gaseous Ru(CO)4(PH3)⁻ (doublet, in loosely held pieces, anion of: tetracarbonyl(phosphine)ruthenium) was studied in ωB97X-D3(BJ), where its Hirshfeld charge of the ruthenium atom equals 0.07 e and its net Hirshfeld spin population at the Ru site equals 0.29.